[PBEsol+D3(BJ)] CsSnSb (P6₃mc, #186), Bi_Sb, 1-in-8 replacement (remark: doubtful: it includes the strain energy of another functional's geometry): ΔE_sub = 0.2 eV
[PBEsol] AuCu₅Zn₂ (Pbam, #55), Pt_Au, 1-in-4 replacement: ΔE_sub = -0.6 eV
[PET-OMat-S (machine-learned potential)] Rb₂NbCl₆ (Fm3̄m, #225), Bi_Nb, 1-in-4 replacement: ΔE_sub = 1.2 eV
[LDA] Ba₂PdZn₄Ge₃ (C222, #21), In_Zn (site 1 of 3), 1-in-12 replacement (remark: doubtful: it includes the strain energy of another functional's geometry): ΔE_sub = 0.1 eV
[r2SCAN] Mo₂SSeTe₂ (P1, #1), P_Se, 1-in-6 replacement (remark: doubtful: it includes the strain energy of another functional's geometry): ΔE_sub = 1.2 eV
[r2SCAN+D4] Cs₃KS₂ (P4̄m2, #115), Bi_S, 1-in-8 replacement: ΔE_sub = 3.1 eV
[optB88-vdW] CdHgZn2Te4 (Cm), Al substituting for Hg, 1 in 4 (remark: doubtful: it includes the strain energy of another functional's geometry): ΔE_sub = -0.3 eV
[HSE06+D3(BJ)] TiPt4S3Se7 (P3m1), P substituting for S (site 1 of 3), 1 in 9: ΔE_sub = 0.5 eV